Calculated properties

r2SCAN run on Mn₇Os₂Ir₂Ga (space group I-4m2) finished: μ_0M (r2SCAN) = 0.20 T